single layer of SnS-type GeS, at +4% biaxial strain, in a form with the cell's two metals shifted opposite ways, on the polar form's lattice / GGA-PBEsol (remark: not checked against measurements) / E − E_polar: 120.07 meV per 4-atom cell
gaseous TeMeBr, name: bromo(methyl)tellurium / ωB97M-V//ωB97X-D3(BJ) (remark: not checked against measurements) / vertical ionisation energy (VIE): 8.26 eV / adiabatic IE: 8.21 eV / vertical first electron affinity: 0.52 eV / adiabatic electron affinity: 1.62 eV / anion VDE: 2.57 eV
CHNH adsorbed on Si-terminated TaSi2(10-12) / rev-vdW-DF2 / adsorbate net charge from Bader charge analysis: -1.69 e / work-function difference between the surface with and without the adsorbate, one adsorbate per 1.53 nm²: -0.30 eV / highest harmonic vibrational frequency of the adsorbate: 3362 cm⁻¹
hexagonal GaN, Si atom occupying a N lattice site, most stable configuration of each charge state / r²SCAN (remark: not checked against measurements) / lowest principal value of the elastic dipole tensor for q = -1, E_F = E_VBM (positive = expansive): 21.3 eV / second-largest principal value of the elastic dipole tensor P_ij at q = -1 with the Fermi level at the valence band edge (positive sign for expansion): 21.3 eV / P_max(q = -1, E_F = E_VBM), largest eigenvalue of the elastic dipole tensor (positive = expansion): 25.6 eV
α-AlF3(01-12) with a single AlF3 ad-unit, reaction Al* + 3 F* + HI(g) → AlF2I(g) + HF(g) at the added Al atom (originally bonded to 5 F), lateral cell area of 1.92 nm² / RPBE//r²SCAN+rVV10 (remark: r2SCAN+rVV10 missed its lab check on which materials etch) / overall ΔE per removed atom: 2.09 eV
β-Ga2O3, Ge atom occupying a Ga lattice site neighboring an O self-interstitial, charge +1, on the Ga site with 6 O at 1.94 to 2.08 Å and the O site with 3 Ga at 1.84 to 1.94 Å, atom: Ge with 6 O at 1.85 to 1.98 Å, part of the defect / r²SCAN / QTAIM atomic charge of Ge in the ground state: 2.51 e
clean (100)-oriented TiN surface, reaction [C5H4N]* + Mo(PhEt)2 → [C5H4N]Mo(PhEt)* + PhEt (Mo(PhEt)2 = bis(ethylbenzene)molybdenum) at a full inhibitor layer of pyridine (bound by pyridine → C5H4N* + ½ H2; 4.5 per nm²), less one molecule per cell,, lateral cell area: 1.78 nm² / rev-vdW-DF2//r²SCAN+rVV10 (remark: not checked against measurements; from a constrained structure, not a true saddle) / activation barrier from the adsorbed state: 2.64 eV
low-density amorphous InGaZnO4 (5.24 g/cm³), O atom (bonded to 2 In and 2 Zn; 3.98 Å from the defect) at an O vacancy (charge 0; the missing O was bonded to 1 In, 2 Ga and 1 Zn; nearest metals Zn at 1.7 Å, Ga at 1.8 Å, Ga at 1.9 Å, In at 2.5 Å and Zn at 3.7 Å) / LAK on r²SCAN geometries (remark: such values missed their lab check; a learned potential made the glass) / oxygen-17 quadrupolar coupling C_Q: 2.41 MHz
the aqueous half-reaction [Fe(CN)3(H2O)3] + e⁻ ⇌ [Fe(CN)3(H2O)3]⁻, ligand, in any protonation state: cyanide / ωB97M-V/C-PCM//B3LYP-D4 with no outer waters and a literature proton hydration energy (remark: the same calculation in ωB97M-V/SMD missed its lab check; a species may have a lower form) / standard reduction potential vs. SHE: 1.11 V
reaction Cu(hfac)2* → Cu(CF3C(O)CC(CF3)O)(hfac)* + H* on Al-terminated θ-CuAl2(001) precovered with 1.1 hfac per nm², 1.83 nm² cell, hfac: hexafluoroacetylacetonate / harmonic transition-state theory on optB88-vdW//rev-vdW-DF2 (remark: the same calculation in rev-vdW-DF2 missed its lab check on clean surfaces' barriers; the surface itself rearranges; the layer rearranges into a higher form than its reference, and a lower one may exist; may be too fast, as any rise to the separated fragments isn't counted) / log10(k_1/s⁻¹), forward step, T = 200 °C: -11.7 / log10(k_1/s⁻¹), forward step, T = 300 °C: -7.2 / log10(k_1/s⁻¹), forward step, T = 400 °C: -4.1 / log10 of the reactive sticking probability at 300 °C, assuming no blocking by the layer: 0.0
zinc-blende SiGe (space group F-43m), interstitial H, an ordered alloy, charge 0, spin 1/2, about C3v symmetry, nucleus: Si with 4 Ge at 2.40 to 2.41 Å and 1 H at 2.54 Å, 5.92 Å from the atom with the most spin, mean of 3 alike / PBEsol on HSE06 geometries (remark: this charge is never the stable one; probably depends on the cell's size; sensitive to the k-mesh) / spin density integrated over the atom's Voronoi cell: 0.013 electrons
clean molybdenum (110) surface, reaction MoCl3* → MoCl2* + Cl* (further dissociation; following MoCl5 → MoCl4* + Cl* and then MoCl4* → MoCl3* + Cl*; the grafted Mo is bonded to three Mo of the surface), 1.12 nm² slab cell / RPBE//r²SCAN+rVV10 (remark: not checked against measurements) / E_act: -0.03 eV / reverse barrier: 0.49 eV
amorphous mixed oxide of indium, gallium and zinc in the atomic proportions 4:2:3, In atom (bonded to 5 O and 1 H; to 6 O without the defect; 2.09 Å from the defect) at an O vacancy holding two H (charge +2; as one H on metal and a hydroxyl; the missing O was bonded to 3 In and 1 Zn; nearest metals In at 2.0 Å, Zn at 2.1 Å, In at 2.3 Å, In at 2.7 Å and Ga at 3.1 Å) / r²SCAN (remark: such values missed their lab check, which had only other elements; a learned potential made the glass; the sign means little, as η is near 1) / ¹¹⁵In quadrupolar coupling constant C_Q: -107 MHz / η_Q: 0.91
amorphous mixed oxide of indium, gallium and zinc in the atomic proportions 1:3:2, O atom (bonded to 1 In and 2 Ga; 3.36 Å from the defect) at an O vacancy holding one H (charge +1; as H on metal; the missing O was bonded to 2 Ga and 1 Zn; nearest metals Ga at 1.9 Å, Zn at 1.9 Å, Ga at 2.4 Å, Ga at 3.7 Å and Zn at 3.9 Å) / r²SCAN (remark: not checked against measurements; a learned potential made the glass; without the cell's charged background, about 0.2 eV higher per unit of positive charge; with the core hole its sign may differ) / O 1s binding energy shift without final-state effects, relative to the O average in the defect-free film: 0.52 eV / initial-state contribution to the O 1s binding energy shift, referenced to the same atom with no defect present: 0.56 eV
NiAs-type CuSn (space group P6_3/mmc) / r²SCAN (remark: not checked against measurements) / squared Drude plasma frequency (ħω_p)² along a: 73.0 eV² / cc component of the squared intraband plasma frequency, (ħω_p,cc)²: 58.7 eV²
Be–Re pair (neutral atoms, isolated), lowest-lying state found, measured from the free-atom dissociation limit / scalar-relativistic ωB97M-V (remark: not checked against measurements; lacks spin-orbit coupling, which matters here) / pair potential V(r) at r = 0.7 Å: 160.1 eV / pair potential V(r) at r = 0.8 Å: 96.57 eV / pair potential V(r) at r = 0.9 Å: 59.06 eV / pair potential V(r) at r = 1 Å: 36.96 eV / pair potential V(r) at r = 1.1 Å: 23.39 eV / pair potential V(r) at r = 1.2 Å: 14.98 eV
Ta(C2H5)F4 adsorbed on Al-terminated Al3Ta(110) / optB88-vdW//rev-vdW-DF2 (remark: the same calculation in rev-vdW-DF2 missed its lab check; some starts fell apart, so it may be short-lived) / ΔE_form (ref. Ta(s), CH4(g), HF(g), H2(g)): -5.37 eV
a-TiO2 (4.1 OH/nm²), reaction O-H* + HfCl4 → O-HfCl3* + HCl at a full inhibitor layer of trimethoxy(propyl)silane (bound by Si(nPr)(OMe)3 + H* → SiC5H13O2* + CH4O; 2.0 per nm²), lateral cell area: 1.46 nm² / HSE06-D3(BJ)//r²SCAN+rVV10 (remark: not checked against measurements; one patch of a glass that a learned potential made) / reaction energy between isolated reactants and isolated products: -1.24 eV
the reaction Si2H6* + Cl* → SiH3SiH2* + HCl* on Cu(111) / r²SCAN+rVV10//rev-vdW-DF2 (remark: the same calculation in rev-vdW-DF2 missed its lab check; an adsorbate has partly split; the top lies below the separated reactants or products) / barrier height from the separately adsorbed reactants: 1.23 eV
layered hexagonal (held flat) GaN with Sb on 8.33% of the cation sites, stress-free, one quasi-random Ga44Sb4N48 cell / DFT-LDA (remark: not checked against measurements) / relative energy (wurtzite phase = 0): 465.8 meV per formula unit
a-Ta2O5 (4.7 OH/nm²), reaction Ru(tmm)(CO)3 → Ru(tmm)(CO)2* + CO (Ru(tmm)(CO)3 = tricarbonyl(trimethylenemethane)ruthenium) at a full inhibitor layer of acetylacetone (enol) (bound by Hacac + OH* → C5H7O2* + H2O; 3.1 per nm²), less one molecule per cell,, surface cell area 1.27 nm², p = 10 Pa / transition-state theory on optB88-vdW//r²SCAN+rVV10 (remark: not checked against measurements; one patch of a glass that a learned potential made; the slab has a lower form; with estimated vibrations) / base-10 logarithm of the product desorption rate constant in s⁻¹ at 250 °C: 12.9
amorphous ZrO2 layer between (001)-oriented TiN electrodes with an additional 5.2 oxygen atoms per square nanometre, Ti atom (bonded to 2 O at 1.88 to 1.90 Å and 5 N at 2.17 to 2.58 Å; 0.4 Å outside the electrode's outer plane) in a stack / LAK ΔSCF on r²SCAN geometries (remark: atoms' shifts narrowly missed their lab check; one small model of the interface) / Ti 2p3/2 core-electron binding energy (CEBE) from the Fermi level, with one-line calibration to experiment: 456.25 eV / shift in Ti 2p binding energy from its average over the electrode's interior titanium atoms: 1.28 eV
ZrO2:Ca (3.12 cat%) in the monoclinic P21/c phase with compensating V_O on 1.56% of sites, epitaxially strained to the (001) plane of the polar phase at -1% biaxial strain, in its own lowest-energy orientation, single Zr31CaO63 SQS / HSE06 on r²SCAN+rVV10 geometries (remark: not checked against measurements) / calculated electronic band gap (counting any defect levels): 5.2 eV
Pt (space group Fm-3m), Zn on Pt's site at the intrinsic stacking fault on (111) / r²SCAN (remark: not checked against measurements) / ΔE_seg (site adjacent to the fault plane, nearest position, negative = segregation favored): 0.019 eV / segregation energy at the lowest-energy site near the fault (negative = bound): -0.040 eV